Calculated properties

Crystal & Case & Functional & Remark & Result & measured \\
\hline
SrCaSn(001) (Pnma)/FeAs2(010) (Pnnm) & - & r2SCAN+rVV10 & - & ideal work of separation 1.37 J m-2; shortest nearest-neighbour distance across the interface 2.70 Å; interfacial dipole energy -2.48 eV & - \\
ZnSnAs2(100) (I-42d)/AlAs(100) (F-43m) heterostructure, lattice match 2 & - & DFT-HSE06 & not checked against measurements & valence band step from AlAs to ZnSnAs2 0.65 eV; conduction band step from AlAs to ZnSnAs2 -0.67 eV & - \\
Si(001) contacted by Ru2Si, with interfacial Se & - & DFT-r2SCAN & - & interfacial energy -0.17 J m-2 & - \\
VS2/single-layer antimonene & - & r2SCAN+rVV10 & - & unrelaxed work of separation W_sep 0.308 J m-2; vertical separation d_z at the interface 3.228 Å; WF of the contact 5.669 eV; vacuum-level shift ΔE_vac upon sheet adsorption -0.808 eV & - \\
Rh(001)/TiSi(210) (FeB type) & - & r2SCAN+rVV10 & - & film–substrate separation 1.40 Å & - \\
YbIn(110) (Pm-3m)/SiC2N4(110) (Pn-3m) & - & r2SCAN+rVV10 & - & shortest nearest-neighbour distance across the interface 2.41 Å; interfacial dipole energy 0.79 eV & - \\
SiGe(110) contacted by Ti3Ga & - & r2SCAN with HSE06 band edges & this method failed its lab check & electron barrier height 0.62 eV; hole barrier height 0.41 eV & - \\
CdS(0001)A (P6_3mc)/BaMg2Bi2(0001) (P-3m1) heterostructure & - & r2SCAN+rVV10 with HSE06 band edges & - & valence band step from BaMg2Bi2 to CdS -1.91 eV; conduction band step from BaMg2Bi2 to CdS -0.29 eV & - \\
MoSe2(0001) (P6_3/mmc)/RbLaO2(0001) (R-3m) & - & r2SCAN+rVV10 & - & ideal work of separation 0.27 J m-2; shortest nearest-neighbour distance across the interface 3.42 Å; interfacial dipole energy 2.52 eV & - \\
PdAs2(110) (Pa-3)/AgAlS2(101) (I-42d) & - & r2SCAN+rVV10 & this method failed a lab check: work of separation & ideal work of separation 0.92 J m-2 & - \\
Hf3Si2(111) (P4/mbm)/GaN(10-10) (P6_3mc) & - & r2SCAN+rVV10 & this method failed a lab check: work of separation & ideal work of separation 3.00 J m-2 & - \\
YOF(0001) (R-3m) contacted by Sb2Te(0001) (P-3m1) & - & r2SCAN+rVV10 with HSE06 band edges & this method failed a lab check: a barrier's change between two metals on one substrate & electron barrier height 3.46 eV; hole barrier height 3.19 eV & - \\
LaPd5 on H-terminated diamond(111) & - & r2SCAN with HSE06 band edges & this method failed its lab check & electron barrier height 3.54 eV; hole barrier height 1.76 eV & - \\
InP(110) contacted by MgAg & - & r2SCAN with HSE06 band edges & this method failed its lab check & electron barrier height 0.20 eV; hole barrier height 1.14 eV & - \\
AlGaN2(0001) contacted by TiOs & - & DFT-r2SCAN & - & interfacial energy 1.77 J m-2 & - \\
monolayer Mo0.75W0.25S2 stacked on monolayer WSe2 & - & HSE06 with r2SCAN's spin-orbit shift & - & calculated band gap E_g of WSe2 1.720 eV; calculated band gap E_g of Mo0.75W0.25S2 2.064 eV & - \\
HfSi on ZnS(110) & - & r2SCAN with HSE06 band edges & this method failed a lab check: a barrier's change between two contacts on one III–V crystal; this method failed a lab check: a barrier's change between two nitrides or other such compounds on Si or Ge & electron barrier height 0.24 eV; hole barrier height 3.12 eV & - \\
P4132 Ta3Al2C(100) on Pm-3n Nb3Au(100) & - & r2SCAN+rVV10 & - & ideal work of separation 4.78 J m-2; shortest nearest-neighbour distance across the interface 2.17 Å; contact potential difference (CPD) 0.19 eV & - \\
Fm-3m HfO2(110) on R-3c Ga2O3(01-12) & - & r2SCAN+rVV10 with HSE06 band edges & - & valence band step from Ga2O3 to HfO2 0.67 eV; conduction band step from Ga2O3 to HfO2 1.47 eV & the interface of HfO2 with Ga2O3: valence band offset 0.5 eV (HfO2's edge is the higher, single crystal, HfO2 by ALD, XPS Kraut method), conduction band offset 1.3 eV (HfO2's edge is the higher, single crystal, HfO2 by ALD, XPS Kraut method) \\
Ba2In2O5(100) (Ima2) contacted by V8N(110) (P4_2/mnm) & - & r2SCAN+rVV10 with HSE06 band edges & this method failed a lab check: a barrier's change between two metals on one substrate & electron barrier height -0.58 eV; hole barrier height 2.76 eV & - \\
WC(10-10) (P-6m2)/YF3(010) (Pnma) & - & r2SCAN+rVV10 & - & shortest nearest-neighbour distance across the interface 2.70 Å; interfacial dipole energy 0.09 eV & - \\
Cu(001)/Y2SiO5(−111) (X2 oxyorthosilicate type) & - & r2SCAN+rVV10 & this method failed a lab check: a work of adhesion's change between two substrates & ideal work of separation 1.06 J m-2; W_ad (capped at 2γ_metal) 1.06 J m-2; contact angle (CA) 119 degrees & - \\
4H-SiC(000-1) contacted by Fe3Si & - & r2SCAN with HSE06 band edges & this method failed its lab check & electron barrier height 1.28 eV; hole barrier height 1.85 eV & - \\
crystalline W3TaN4 on amorphous Al2O3 & - & DFT-r2SCAN & a learned potential made the glass; this method failed its lab check & effective work function 4.997 eV & - \\
Ni(111) on Bi2O3(−101) (bismite structure) & - & r2SCAN+rVV10 with HSE06 band edges & - & electron barrier height 1.46 eV & - \\
NiSi0.5Ge0.5(010)//Si0.5Ge0.5(001) interface, Zr on Ni site & 0.81×10¹⁴ per cm² & DFT-r2SCAN & another sort of site lies lower; an idealized interface; this method failed its lab check & energy to transfer the dopant from the NiSi0.5Ge0.5 interior to the interface -1.22 eV; ΔΦ_Bn (doped − undoped) -0.08 eV & - \\
Cr(110) on GeO2(110) (rutile structure) & - & r2SCAN+rVV10 & - & film–substrate separation 1.48 Å & - \\
BaZr0.75Ti0.25O3/Sr0.5Pb0.5SnO3 on BaZr0.75Ti0.25O3(001) & - & a dielectric-dependent hybrid + SOC & - & valence band step from Sr0.5Pb0.5SnO3 to BaZr0.75Ti0.25O3 -0.465 eV; calculated band gap E_g of BaZr0.75Ti0.25O3 4.255 eV; calculated band gap E_g of Sr0.5Pb0.5SnO3 3.041 eV & - \\
CuCl(110) (F-43m) contacted by Zr(0001) (P6_3/mmc) & - & r2SCAN+rVV10 with HSE06 band edges & this method failed a lab check: a barrier's change between two metals on one substrate & electron barrier height 1.30 eV; hole barrier height 1.06 eV & - \\
MgGeP2(001) (I-42d)/Nb2Se9(001) (P-1) heterostructure & - & r2SCAN+rVV10 with HSE06 band edges & - & valence band step from Nb2Se9 to MgGeP2 -0.02 eV; conduction band step from Nb2Se9 to MgGeP2 0.58 eV & - \\
YFeO3(001) (Pnma)/MgF2(100) (P4_2/mnm) & - & r2SCAN+rVV10 & - & ideal work of separation 1.81 J m-2; shortest nearest-neighbour distance across the interface 2.01 Å; interfacial dipole energy -1.67 eV & - \\
VTe2/single-layer MoSSe (Se side down) & - & r2SCAN+rVV10 with HSE06 band edges & this method failed a lab check: a barrier's change between two contacts, against spectra & electron barrier height 1.196 eV; hole barrier height 0.751 eV & - \\